Calculated properties

Ti4CrN5 in R-3m, P = 6 GPa
functional: WC
near-Fermi-level density of states (DOS, window half-width ≈ 0.2 eV): 0.428 states/eV per atom
spin polarization near the Fermi level: -2.05 %
maximum local spin moment: 2.035 μ_B

Mg2AuGe in F-43m, with the lattice vectors of Mg2CuGe
functional: GGA-PBE
near-Fermi-level density of states (DOS, window half-width ≈ 0.2 eV): 0.497 states/eV per atom
⟨vF⟩: 8.144 10⁵ m/s

barium diazenide in C2/c
functional: GGA-PBEsol
near-Fermi-level density of states (DOS, window half-width ≈ 0.2 eV): 0.473 states/eV per atom

copper iron diselenide in P3m1
functional: GGA-PBE
near-Fermi-level density of states (DOS, window half-width ≈ 0.2 eV): 1.049 states/eV per atom
⟨vF⟩: 1.933 10⁵ m/s
spin polarization near the Fermi level: -36.14 %
maximum local spin moment: 3.168 μ_B

ZrTiSe4 in P-4m2, P = 3 GPa
functional: optB86b-vdW
remark: doubtful
near-Fermi-level density of states (DOS, window half-width ≈ 0.2 eV): 0.126 states/eV per atom

rock-salt scandium(III) nitride
functional: GGA-PBE
near-Fermi-level density of states (DOS, window half-width ≈ 0.2 eV): 0.022 states/eV per atom
GH: 156.0 GPa
Young's modulus (Voigt–Reuss–Hill average): 371.3 GPa
elastic constant C11: 389.4 GPa
elastic constant C12: 105.0 GPa
elastic constant C44: 165.9 GPa

MoW2N3 in I4/mmm, P = 4 GPa
functional: r²SCAN
near-Fermi-level density of states (DOS, window half-width ≈ 0.2 eV): 0.288 states/eV per atom

Ti4MoCAs4 in P3m1
functional: revPBE
near-Fermi-level density of states (DOS, window half-width ≈ 0.2 eV): 0.884 states/eV per atom
spin polarization near the Fermi level: -1.19 %
maximum local spin moment: 0.462 μ_B

HfTiVN3 in P3m1, -1.6% biaxial strain in the (10-10) plane
functional: r²SCAN
near-Fermi-level density of states (DOS, window half-width ≈ 0.2 eV): 0.476 states/eV per atom
half-trace of the in-plane stress tensor (compression negative): -9.314 GPa

TaNbC2 in R-3m, ε_biax = +1.5% in the (0001) plane
functional: DFT-LDA
near-Fermi-level density of states (DOS, window half-width ≈ 0.2 eV): 0.337 states/eV per atom
⟨vF⟩: 7.463 10⁵ m/s
strain energy: 8.847 meV atom⁻¹
half-trace of the in-plane stress tensor (compression negative): 9.294 GPa

Cu2GaAl2 in P3m1, P = 2 GPa
functional: LAK
near-Fermi-level density of states (DOS, window half-width ≈ 0.2 eV): 0.232 states/eV per atom

TiYAl2O6 in P-3m1, sheared by +2.25% between the [1-100] and [0001] axes
functional: GGA-PBE
remark: doubtful: the average over energy may be far from the value at the Fermi level itself, and can even change the other way
near-Fermi-level density of states (DOS, window half-width ≈ 0.2 eV): 0.267 states/eV per atom

Ni3Al4 in C2/m
functional: GGA-PBEsol
near-Fermi-level density of states (DOS, window half-width ≈ 0.2 eV): 0.257 states/eV per atom

Fe2CoPd2 in I4mm, on the lattice of Fe2CoNi2
functional: GGA-PBEsol
near-Fermi-level density of states (DOS, window half-width ≈ 0.2 eV): 0.970 states/eV per atom
spin polarization near the Fermi level: -42.65 %
maximum local spin moment: 2.791 μ_B

Ni3Cu3Sn2 in Pm
functional: revPBE
near-Fermi-level density of states (DOS, window half-width ≈ 0.2 eV): 0.518 states/eV per atom

La2ScTa in Pmm2, with the lattice vectors of La2ScV
functional: DFT-LDA
remark: doubtful
near-Fermi-level density of states (DOS, window half-width ≈ 0.2 eV): 1.448 states/eV per atom

B2 VMn, sheared by +1.8% between the [001] and [110] axes
functional: WC
remark: doubtful
near-Fermi-level density of states (DOS, window half-width ≈ 0.2 eV): 0.361 states/eV per atom

VSnSe3S, two-dimensional (2D) nanosheet, biaxial strain ε∥ = +1.6%
functional: GGA-PBEsol
remark: doubtful
near-Fermi-level density of states (DOS, window half-width ≈ 0.2 eV): 0.440 states/eV per atom
spin polarization near the Fermi level: 36.71 %

Bi2Te in P4/nmm, at 1 GPa
functional: PBE+D3(BJ)
near-Fermi-level density of states (DOS, window half-width ≈ 0.2 eV): 0.581 states/eV per atom

SrTiNi2As2 in R3m
functional: GGA-PBEsol
near-Fermi-level density of states (DOS, window half-width ≈ 0.2 eV): 0.348 states/eV per atom

TeMoSe6 in Pmm2
functional: GGA-PBE
near-Fermi-level density of states (DOS, window half-width ≈ 0.2 eV): 0.643 states/eV per atom

MnSiS3, sheet
functional: rev-vdW-DF2
near-Fermi-level density of states (DOS, window half-width ≈ 0.2 eV): 0.448 states/eV per atom
spin polarization near the Fermi level: -45.47 %
maximum local spin moment: 2.401 μ_B

Ti4AlGeC2 in P-6m2
functional: r²SCAN+rVV10
near-Fermi-level density of states (DOS, window half-width ≈ 0.2 eV): 0.375 states/eV per atom

MoTiS3Te in P3m1
functional: revPBE
near-Fermi-level density of states (DOS, window half-width ≈ 0.2 eV): 0.610 states/eV per atom
maximum local spin moment: 0.188 μ_B